the gas-phase reaction Nb(NtBu)(NEt2)3 → Nb(NtBu)(NHEt)(NEt2)2 + C2H4 was studied in transition-state theory on ωB97M(2)//PBE0-D3(BJ) (remark: not checked against measurements), where its log10(k∞/s⁻¹) at 200 °C equals -16.9, its log10(k∞/s⁻¹) at 300 °C equals -11.6 and its log10(k∞/s⁻¹) at 400 °C equals -7.8. P42/nmc tetragonal ZrO2, Gd on 12.5% of cation sites, compensating O vacancies on 3.12% of O sites (in-plane lattice fixed to the polar phase's (111) plane at +2% biaxial strain, most stable orientation of this phase, one Zr28Gd4O62 special quasirandom structure) was studied in r2SCAN+rVV10 (remark: not checked against measurements; the tetragonal cell is distorted, and is tetragonal only on average), where its mean electronic dielectric constant equals 4.92. Within PBE0-D3(BJ) on r2SCAN+rVV10 geometries, one Kr atom in Si32C16O48H32 model of organosilicate glass (SiCOH) in which one bridge in four is CH2 (remark: not checked against measurements; the glass is a bond-switching model) is found to have a median permeation activation energy EP (5 cells, maximum along the most favorable pathway through the glass, measured from the free gas) of 0.93 eV and an overall diffusion barrier along the optimal minimum-energy path (MEP) through the glass, referenced to the lowest-energy site (5-cell median) of 1.18 eV. a single gas-phase pair of neutral Cu and As atoms (interaction energy as a fraction of the bare internuclear repulsion, lowest state identified) was studied in scalar-relativistic r2SCAN (remark: not checked against measurements), where its screening function of the repulsive pair potential at 0.25 Å equals 0.178, its screening function of the repulsive pair potential at 0.3 Å equals 0.140, its screening function of the repulsive pair potential at 0.35 Å equals 0.109, its screening function of the repulsive pair potential at 0.4 Å equals 0.0846, its screening function of the repulsive pair potential at 0.45 Å equals 0.0672 and its screening function of the repulsive pair potential at 0.5 Å equals 0.0545. the gas-phase reaction BeCl2 → BeCl + Cl was studied in a collision-limit estimate on r2SCAN-D4//PBE0-D3(BJ) (remark: not checked against measurements), where its upper-limit estimate of log10(k∞ / s⁻¹) at T = 200 °C equals -41.7, its upper-limit estimate of log10(k∞ / s⁻¹) at T = 300 °C equals -31.5 and its upper-limit estimate of log10(k∞ / s⁻¹) at T = 400 °C equals -24.4. Within DD-r2SCAN, a carbon dopant on an oxygen site in monoclinic HfO2 (space group P21/c) (4-coordinate O site, mean O–Hf bond length 2.20 Å, spin-only moments 1 μB (charge -1) and 0 μB (charge -2)) (remark: one charge is never the lowest (negative U); the host also self-traps holes; such values missed their lab check) is found to have an emission linewidth at 0 K for hole capture by the -2 charge state of 0.50 eV. The band of the Si-O stretch of OH bonded to Hf and Si (mixed with the motion of the slab's own bonds; one mode per cell) at the reacting site after the step Hf-O-H* + SiCl4 → Hf-O-SiCl3* + HCl (earlier: HfCl4 binds at O-H and loses Cl as HCl, then H2O replaces the grafted group's Cl with OH, releasing HCl (three times)) on α-cristobalite SiO2(101) slab bearing 4.9 single silanols (≡Si-OH) per square nanometer of surface (1.6 nm² supercell) was studied in rev-vdW-DF2 (remark: the product may have lower forms), where its mean length of the bonds involved in the stretch equals 1.686 angstrom. Within transition-state theory on rev-vdW-DF2//r2SCAN+rVV10, the reaction [CH3O3S]* + Ru(EtCp)2 → EtCp* + [CH3O3S]Ru(EtCp) (Ru(EtCp)2 = bis(ethylcyclopentadienyl)ruthenium) at a full inhibitor layer of methanesulfonic acid (bound by MeSO3H + NH2* → CH3SO3* + NH3; 3.4 per nm²) on amorphous Si3N4 surface with 4.3 NH2 nm⁻² and 4.3 NH nm⁻² (A = 1.16 nm², P = 10 Pa) (remark: not checked against measurements; from a constrained structure, not a true saddle; its edge-sharing tetrahedra may be unusually reactive; one patch of a glass that a learned potential made; the final products' energy is unknown; the slab has a lower form; with estimated vibrations) is found to have a log10 of the net rate per site in s⁻¹ at 150 °C, ignoring competing reactions of -64.1, a log10 of the net rate per site in s⁻¹ at 250 °C, ignoring competing reactions of -52.1 and a log10 of the net rate per site in s⁻¹ at 350 °C, ignoring competing reactions of -44.0. Within B3LYP-D4/C-PCM, the second transition state in the aqueous oxidation of the Si-H bond of Si(OSiH3)3-H (a cluster model of silicon's native oxide) by H2O2 with HF (3 further explicit waters, etchant at 1 mol/L, its parts already together, multistep oxidation; at this point: H-O forms, Si-H breaks, O-O breaks and H transfer) is found to have a d(Si–H) for the bond to the leaving group of 1.589 angstrom and a magnitude of the imaginary frequency ν‡ of 670 cm⁻¹. the gas-phase reaction RuCp2 + Si(NH2)4 → Ru(NH2)Cp + Si(NH2)3(cyclo[CHCHCHCHCH]) (second reactant: a molecular model of an amino group; surface modeled: silicon nitride) was studied in transition-state theory with Eckart tunneling on ωB97M-V//ωB97X-D3(BJ) (remark: not checked against measurements; another of the model's groups binds in the highest saddle, which may lie too low), where its log10 of the high-pressure-limit rate constant (cm³ molecule⁻¹ s⁻¹) at 100 °C equals -54.5, its log10 of the high-pressure-limit rate constant (cm³ molecule⁻¹ s⁻¹) at 200 °C equals -45.3, its log10 of the high-pressure-limit rate constant (cm³ molecule⁻¹ s⁻¹) at 300 °C equals -39.8 and its log10 of the high-pressure-limit rate constant (cm³ molecule⁻¹ s⁻¹) at 400 °C equals -36.0. One CO molecule in amorphous SiOC (9 at.% C, no H, modeled as Si42C10O64) (in the ring of 9 Si and 9 O forming one cell's limiting constriction, whose centre lies 2.43 Å from the nearest atom of the undistorted network, shortest contact 2.55 Å for C···O) was studied in PBE0-D3(BJ) on r2SCAN+rVV10 geometries (remark: not checked against measurements; the glass is a bond-switching model; for the intact gas, which may also react with the glass), where its permeation barrier (highest point on the lowest-barrier path through the glass, relative to the free gas) equals 0.20 eV and its overall diffusion barrier along the optimal minimum-energy path (MEP) through the glass, referenced to the lowest-energy site equals 0.53 eV. The reaction N-AlMe2* + NH2 → N-AlMe(CH2)* + NH3 (hydrogen abstraction by a radical; following N-H* + AlMe3 → N-AlMe2* + CH4; the grafted Al is bonded to one N and one NH2 of the surface) on AlN (10-10) facet with one Al–NH2 bond per top Al and one N–H bond per top N (0.93 nm² surface cell) was studied in RPBE//r2SCAN+rVV10 (remark: not checked against measurements), where its energy barrier relative to the adsorbed reactants equals 0.12 eV, its TS energy relative to isolated reactants equals 0.13 eV, its reverse activation energy relative to the adsorbed products equals 0.63 eV and its overall energy barrier including desorption (largest rise from any state to a subsequent one) equals 0.13 eV. Within transition-state theory on rev-vdW-DF2//r2SCAN+rVV10, the reaction Ru(dmbd)(CO)3 → Ru(dmbd)(CO)3* (between the inhibitors; Ru(dmbd)(CO)3 = tricarbonyl(2,3-dimethylbutadiene)ruthenium) at a full inhibitor layer of pyridine (bound by pyridine → pyridine*; 2.5 per nm²) on clean Ru(0001) (A = 1.57 nm², P = 10 Pa) (remark: not checked against measurements; from a constrained structure, not a true saddle; the inhibitors move aside, over an unknown barrier; the top may be a constrained point on the way into the layer; with estimated vibrations) is found to have a log10 of the forward rate constant from the adsorbed state (s⁻¹) at 250 °C of -5.7. Within PBEsol + harmonic transition-state theory on rescaled r2SCAN geometries and vibrations, N migration by the interstitial mechanism in RhSi (space group Pnma) (in the fastest direction, along [010], under 1 bar each of NH3 and H2, as if the solution stayed dilute and no compound formed) (remark: not checked against measurements) is found to have a log₁₀ of the permeability Φ (atoms m⁻¹ s⁻¹) at 100 °C of -27.5, a log₁₀ of the permeability Φ (atoms m⁻¹ s⁻¹) at 400 °C of -4.9 and a log₁₀ of the permeability Φ (atoms m⁻¹ s⁻¹) at 800 °C of 5.8. Within r2SCAN+rVV10, the etch step (*Ge)2(*GeH)SiH + HCl(g) → (*Ge)(*GeH)SiHCl + *GeH (HCl breaking the Si-Ge back bond; Ge in place of three of the site's Si neighbours) on Si(100)-(2×1) passivated with one H per dimer atom (two per dimer) (surface unit cell of 1.18 nm²) (remark: other bonds change too) is found to have a zero-point vibrational energy correction to the barrier from the adsorbed state of -0.01 eV and a ΔZPE of the transition state relative to the separated reactants of 0.02 eV. surface decomposition of Ti(CH3)Cl2* to Ti(CH3)Cl* + Cl* on the Si termination of TiSi2(111) in the C54 phase was studied in harmonic transition-state theory on rev-vdW-DF2 (remark: this method missed its lab check on barriers; a pose that displaces a surface atom is lower), where its log10 of the rate constant of the forward reaction in s⁻¹ at 200 °C equals 9.8, its log10 of the rate constant of the forward reaction in s⁻¹ at 300 °C equals 10.4 and its log10 of the rate constant of the forward reaction in s⁻¹ at 400 °C equals 10.8. Within optB88-vdW//rev-vdW-DF2, the reaction SiCH3* → CH3* + Si* on Si-terminated NiSi2(111) (remark: not checked against measurements) is found to have a ΔE of reaction with adsorbates at infinite separation of -0.52 eV. the aqueous SiH2(OH)-SnH3 + HF reaction (Si–Sn cleavage, SiGeSn cluster model) (with 3 extra explicit water molecules and 1 M etchant, via a direct route with no adduct, other than the lowest route identified) was studied in DLPNO-CCSD(T)/CBS//B3LYP-D4 plus ωB97M-V/SMD solvation (remark: this method missed its lab check), where its ΔG‡(25 °C, largest rise from reactants or any earlier minimum) equals 69.6 kJ mol⁻¹. Si–O bond cleavage in Si(OH)3-OB(OH)2 (a borosilicate glass cluster model) by HF in aqueous solution (3 added explicit waters, c(etchant) = 1 mol/L, associative path instead of the lowest path located) was studied in DLPNO-CCSD(T)/CBS//B3LYP-D4 plus ωB97M-V/SMD solvation (remark: this method missed its lab check), where its ΔG‡(25 °C, largest rise from reactants or any earlier minimum) equals 77.6 kJ mol⁻¹. hexafluoroacetylacetone (enol) adsorbed on bare rutile TiO2(110) (coverage 0.87 per nm², reacted: split into C5HO2F6 (on Ti) and H (on O), 1 O-H bond opened) was studied in r2SCAN+rVV10 (remark: not checked against measurements; depends on the slab's thickness; other products may be lower), where its reactive adsorption energy E_ads vs. gas-phase adsorbate (more negative = stronger binding) equals -2.27 eV. Cl loss from SiClN(C(CH3)(NCH(CH3)2))(CH(CH3)2)* to give SiN(C(CH3)(NCH(CH3)2))(CH(CH3)2)* + Cl* on NiSi(111) (Ni/Si-terminated) was studied in RPBE//rev-vdW-DF2 (remark: not checked against measurements; the surface itself rearranges), where its ΔE of reaction with adsorbates at infinite separation equals -1.18 eV. A missing indium atom in bixbyite In2O3 (space group Ia-3) (In site with 6 O ligands, mean bond length 2.18 Å, net spin moment 1 μB when the charge is -2 and 0 μB when it is -3, metastable geometry at charge -2) was studied in DD-r2SCAN (remark: one charge is never the lowest (negative U); such values missed their lab check), where its vertical photoionization energy for electron emission from charge state -3 equals 2.31 eV. Within ωB97M-V//ωB97X-D3(BJ), gaseous InMe(OAc) (name: (acetato)(methyl)indium) is found to have an In(5s) character of the attached electron's orbital at the anion's equilibrium geometry of 33 %, an In(5p) character of the attached electron's orbital at the anion's equilibrium geometry of 29 %, a C(2p) character of the attached electron's orbital at the anion's equilibrium geometry of 25 %, a share of the attached electron's orbital in the relaxed anion not accounted for by the isolated atoms' occupied shells of 4 % and an rms radius of the added electron's orbital at the anion equilibrium geometry of 2.2 angstrom. O diffusion along the coincidence interface of Rh(111) with O-terminated α-quartz SiO2(0001) (13:4 coincidence cell, rotation angle 13.9°, SiO2 strained by -1.5% and -1.5%) was studied in r2SCAN meta-GGA (remark: this method missed its lab check; an idealized interface), where its E_seg relative to the most stable bulk Rh site (negative = bound) equals -2.04 eV.